DFT results

transition-state theory on HSE06-D3(BJ)//r2SCAN+rVV10 run on methylated amorphous SiO2 (a model of SiOCH), with 2.8 Si-CH3 and 1.4 OH per nm², RuO4 adsorbed on a full inhibitor layer of pivalic acid (bound by tBuCOOH + OH* → C5H9O2* + H2O; 0.7 per nm²), 1.45 nm² cell (remark: not checked against measurements; one patch of a glass that a learned potential made; the slab may have a lower form; with estimated vibrations) finished: Arrhenius activation energy of molecular desorption (250 °C) = 0.56 eV, log10 of the rate constant of molecular desorption in s⁻¹ (150 °C) = 8.7, log10 of the rate constant of molecular desorption in s⁻¹ (250 °C) = 10.0, log10 of the rate constant of molecular desorption in s⁻¹ (350 °C) = 10.8
ωB97M-V//ωB97X-D3(BJ) run on gas-phase silylation CoCp2 + SiH4 → Co(SiH3)Cp + CpH finished: Eckart tunneling factor at the highest transition state (100 °C, doublet path) = 1, Eckart tunneling factor at the highest transition state (200 °C, doublet path) = 1, Eckart tunneling factor at the highest transition state (300 °C, doublet path) = 1, Eckart tunneling factor at the highest transition state (400 °C, doublet path) = 1
r²SCAN run on β-trisilicon tetranitride, pair made of C incorporated on the Si sublattice and Ge incorporated on the Si sublattice, charge 0, Cs symmetry, local vibrational mode: the 3rd highest of 4, in a phonon gap (remark: its lab check passed, but had no case like this; may lie within the host's longitudinal optical band) finished: isotope shift of the harmonic wavenumber (¹³C in place of ¹²C at the defect's C) = -9.1 cm-1
LAK on r2SCAN geometries run on InGaZnO4 in the amorphous phase, Zn atom (bonded to 4 O; 3.60 Å from the defect) at an O vacancy (charge 0; the missing O was bonded to 2 In and 2 Zn; nearest metals In at 1.7 Å, Zn at 1.8 Å, In at 2.4 Å, Ga at 3.0 Å and Zn at 3.5 Å) (remark: such values missed their lab check; a learned potential made the glass; includes a lasting rearrangement of the glass) finished: quadrupole coupling C_Q of ⁶⁷Zn = 11.6 MHz
harmonic transition-state theory on rev-vdW-DF2 run on surface reaction CCHOH_ads → CCHO_ads + H_ads on single-crystal Ru(0001) (remark: this method missed its lab check on barriers) finished: log10 of the forward rate constant in s⁻¹ (200 °C) = 7.5, log10 of the forward rate constant in s⁻¹ (300 °C) = 8.6, log10 of the forward rate constant in s⁻¹ (400 °C) = 9.3, log10 of the backward rate constant in s⁻¹ (300 °C, per site at unit coverages) = 6.3
one-shot HSE06 on r2SCAN+rVV10 orbitals and geometries run on a free-standing (-111) film of 5 cation layers cut from monoclinic (P21/c) HfO2, with 5 H2O taken up on each face per 44 Å² cell (remark: not checked against measurements) finished: energy relative to the bulk monoclinic (P21/c) phase and free H2O at 0 K = -137.1 meV per cation
r2SCAN+rVV10 run on HfO2, polar orthorhombic Pca21 structure, O sublattice 1.56% vacant with no charge compensation, (111) film at 0% biaxial strain, Hf32O63 cell, uniform polarization reversal with the polar and spacer layers swapping roles (remark: this method missed its lab check; another path to the same state is lower; real films switch at far lower fields) finished: intrinsic coercive field from the path's steepest slope (forward) = 17.4 MV/cm, intrinsic coercive field from the path's steepest slope (backward) = 15.6 MV/cm
r2SCAN ΔSCF on r2SCAN+rVV10 geometries run on clean Si(100)-p(2×2) with buckled dimers, C atom (bonded to H, O and 2 C) of intact adsorbed iPrOH, surface coverage 0.85 nm⁻² (remark: less sure, as electrons probably drifted into a level that the hole pulls down) finished: core-level C 1s binding energy (from the vacuum level of the adsorbate-free surface, calibrated to one measured line) = 292.40 eV
r2SCAN-D4//ωB97X-D3(BJ) run on gas-phase ion-pair production with cation rearrangement (e⁻ + CH3CCl3 → CCl3CH2⁺ + H⁻ + e⁻), parent molecule: 1,1,1-trichloroethane (remark: not checked against measurements) finished: thermochemical threshold energy at 0 K = 11.09 eV
PBE0-D3(BJ)//ωB97X-D3(BJ) run on the gas-phase dissociative electron attachment e⁻ + BCl(OMe) → BCl + OCH3⁻ (remark: not checked against measurements) finished: thermochemical threshold energy at 0 K = 2.89 eV
HSE06 on r2SCAN geometries run on amorphous ternary oxide containing indium and zinc in a mole ratio of 1 to 3, In atom (bonded to 5 O; 3.63 Å from the defect) at interstitial H (charge -1; as a hydroxyl; nearest metals Zn at 2.0 Å, Zn at 2.2 Å, Zn at 2.6 Å, In at 2.6 Å and Zn at 2.7 Å) (remark: such values missed their lab check, which had only other elements; a learned potential made the glass; it may ionize in a larger cell; metals trap two of the electrons, and in HSE06 such forms are almost never as stable as charge +1) finished: quadrupole coupling C_Q of ¹¹⁵In = 253 MHz
rev-vdW-DF2//r2SCAN+rVV10 run on clean Mo(110), MoO2Cl2 adsorbed on a full inhibitor layer of 1-hexyne (bound by BuCCH → C6H9* + ½ H2; 5.9 per nm²), lateral cell area: 1.54 nm² (remark: not checked against measurements) finished: molecular adsorption energy (negative if bound) = -0.39 eV
transition-state theory on HSE06-D3(BJ)//r2SCAN+rVV10 run on amorphous Al2O3 with 7.2 OH/nm², MoCl5 adsorbed on a full inhibitor layer of butylphosphonic acid (bound by BuPO3H2 + OH* → PC4H10O3* + H2O; 5.4 per nm²), less one molecule per cell,, lateral cell area: 1.11 nm² (remark: not checked against measurements; one patch of a glass that a learned potential made; the reference layer relaxed to a lower form; the slab has a lower form; with estimated vibrations) finished: Arrhenius activation energy of molecular desorption (400 °C) = 1.48 eV, log10 of the rate constant of molecular desorption in s⁻¹ (250 °C) = 5.2, log10 of the rate constant of molecular desorption in s⁻¹ (400 °C) = 8.4, log10 of the rate constant of molecular desorption in s⁻¹ (550 °C) = 10.4
rev-vdW-DF2//r2SCAN+rVV10 run on clean Cu(111), inhibitor layer of 1,2,4-triazole (bound by triazole → C2H2N3* + ½ H2), lateral cell area: 1.48 nm² (remark: r2SCAN+rVV10 missed its lab check on layers' densities and losses) finished: reaction energy per added molecule (from 4 to 4.7 per nm²) = -0.67 eV, reaction energy per added molecule (from 4.7 to 5.4 per nm²) = -0.12 eV, reaction energy per added molecule (from 5.4 to 6.1 per nm²) = 0.37 eV
r2SCAN+rVV10 run on Cl-covered Si0.5Ge0.5(100) surface (2×1, 1 Cl on each dimer atom), etch step (*Ge)(*Si)(*SiCl)GeCl + HCl(g) → (*Si)(*SiCl)GeCl2 + *GeH (HCl breaking the Ge-Ge back bond), at the Ge that starts bonded to Cl at 2.16, Si at 2.40, Si at 2.47 and Ge at 2.44 Å, whose 2.44 Å bond breaks, 1.22 nm² cell (remark: one random arrangement of the alloy) finished: length of the new Ge-Cl bond in the product = 2.17 Å, length of the new Ge-H bond in the product = 1.54 Å
r2SCAN+rVV10 run on NiAl (110) surface, bare before adsorption, with 26.0 × 10¹⁴ O atoms/cm² adsorbed, lateral cell area of 0.92 nm² (remark: a rebuilt layer, which a real surface needn't reach; this method missed its lab check on level shifts) finished: work function = 8.13 eV, change in work function from the unmodified surface = 3.26 eV